DFT results

[DFT-PBEsol] InZnAsTe in R3m, no. 160: bulk modulus B0 = 52 GPa
[DFT-PBEsol] Mo2NbTa3 in P4/mmm, no. 123: bulk modulus B0 = 226 GPa
[PET-OMat-S+D3(BJ) (machine-learned potential)] magnesium thioaluminate (MgAl2S4) in I-42m, no. 121: bulk modulus B0 = 47 GPa
[MACE-MPA-0 (machine-learned potential)] SnZr2Mg in I4/mmm, no. 139: bulk modulus B0 = 96 GPa
[MACE-MPA-0 (machine-learned potential)] GaZnAu4Ce in I-4m2, no. 119: bulk modulus B0 = 98 GPa
[Stillinger-Weber (force field)] Zn3Hg3Se2S2Te2 in Cm, no. 8: bulk modulus B0 = 65 GPa
[PET-MAD-S 1.6 (machine-learned potential)] Y3CuAl5 in P-62m: bulk modulus B0 = 72 GPa
[DFT-r2SCAN] Nb6TeSe in Pm-3, no. 200: bulk modulus B0 = 171 GPa
[MACE-MPA-0 (machine-learned potential)] In3AlZr8 in Imm2, no. 44: bulk modulus B0 = 101 GPa
[PET-OMat-S (machine-learned potential)] Mo2Nb in Fd-3m, no. 227: bulk modulus B0 = 209 GPa
[DFT-PBEsol] Ta5Mo2 in R-3m: bulk modulus B0 = 227 GPa
[MACE-MPA-0 (machine-learned potential)] Zr3PtRhPdAlIn2 in Pm: bulk modulus B0 = 116 GPa
[MACE-MPA-0 (machine-learned potential)] Sr2CoCuP2 in P-6m2: bulk modulus B0 = 71 GPa
[DFT-PBEsol] La2Mg2Sb2N in I4/mmm, no. 139: bulk modulus B0 = 65 GPa
[MACE-MPA-0 (machine-learned potential)] Sn5Ge4Si7 in Pm: bulk modulus B0 = 59 GPa
[DFT-r2SCAN] Eu2CoRu3Si4 in C222: bulk modulus B0 = 113 GPa